Calculated properties

| compound | symmetry | system | method | remark | result |
|---|---|---|---|---|---|
| Ti2AlN | P63/mmc | Sb migration by the vacancy mechanism, on Al's site, paired with a vacancy of Al | r²SCAN | this method missed its lab check | activation energy of diffusion at a fixed vacancy concentration 0.38 eV |
| amorphous mixed oxide of indium, gallium and zinc in the atomic proportions 1:1:2 | - | O atom (bonded to 2 In, 1 Ga and 1 Zn at 1.90 to 2.25 Å), defect-free, quenched sample 7 | r²SCAN with semicore states | such values missed their lab check; a learned potential made the glass | ¹⁷O quadrupole coupling constant (C_Q) -2.05 MHz |
| the aqueous cleavage of the Si-N bond of Si(NH2)3-NH2 (a cluster model of silicon nitride) by HF2⁻ | - | no further explicit waters, etchant at 1 mol/L, associative path | r²SCAN-D4/SMD//B3LYP-D4 | this method missed its lab check; with so few waters the separated reactants lie too high, so the etchant seems too reactive | free energy of the pre-reaction complex with respect to the isolated reactants at 25 °C 17.1 kJ mol⁻¹; relative Gibbs energy of TS1 (Si-F formation, 25 °C, separated reactants taken as zero) 66.6 kJ mol⁻¹; ΔG of the first intermediate (adduct) vs. separated reactants at 25 °C 0.9 kJ mol⁻¹; ΔG(separated reactants → adduct Int2) at 25 °C 1.6 kJ mol⁻¹; relative free energy of TS2 at 25 °C (Si-N cleavage, separated reactants taken as zero) 25.9 kJ mol⁻¹; relative free energy of the product complex (PC) at 25 °C, with the sum of the isolated reactants set to zero -42.4 kJ mol⁻¹ |
| GaAs | - | selenium substituting for arsenic next to nitrogen substituting for arsenic (Se$_{As}$–N$_{As}$), charge +1, Cs symmetry | r²SCAN | - | mean N–Ga distance over 4 neighbors of the defect N atom in a 64-site cell with one k-point 2.079 Å; net integrated spin magnetization 0 Bohr magnetons |
| ZnTe | - | bismuth substituting for zinc (Bi$_{Zn}$), in its lowest form at each charge | HSE06 | not checked against measurements | change in defect formation energy at -1.5% volumetric strain under hydrostatic deformation, charge state 0 124 meV; change in defect formation energy at +1.5% volumetric strain under hydrostatic deformation, charge state 0 -122 meV; formation energy shift for q = 0 under -2% in-plane biaxial strain on (001), energetically preferred orientation 136 meV; formation energy shift for q = 0 under +2% in-plane biaxial strain on (001), energetically preferred orientation -167 meV; formation enthalpy change of the defect in charge state 0 with uniaxial loading along [110] to -1% strain, preferred orientation 25 meV; formation enthalpy change of the defect in charge state 0 with uniaxial loading along [110] to +1% strain, preferred orientation -49 meV |
| a CuInP2S6-type monolayer of CuLaP2S6 | - | in a form with the mobile ion in the middle plane, moved towards the other metal, on the polar form's lattice | r²SCAN+rVV10 | not checked against measurements | relative energy with respect to the polar structure 251.51 meV per 10-atom cell |
| 3C-SiC | F-43m | boron substituting for carbon next to boron substituting for carbon (B$_{C}$–B$_{C}$), 3C polytype, charge -1, spin 1/2, about C2v symmetry, nucleus: C with 4 Si at 1.87 to 1.90 Å, 3.11 Å from the atom with the most spin, mean of 4 alike | HSE06 | - | A(¹³C) principal value (smallest in magnitude) 0.48 MHz; middle principal component of the carbon-13 HFC tensor (ordered by magnitude) 0.70 MHz; ¹³C hyperfine principal value A$_{zz}$ (largest in magnitude) 3.70 MHz; core polarisation term of the ¹³C isotropic HFCC -1.03 MHz |
| C diffusion along the Σ17 (410)[001] symmetric tilt grain boundary in fcc Cu | - | - | GGA-PBEsol | the same calculation in r2SCAN missed its lab check | excess energy of C on a substitutional site over the most favorable C configuration there 0.74 eV; excess energy of C on an interstitial site over the most favorable C configuration there 0.00 eV |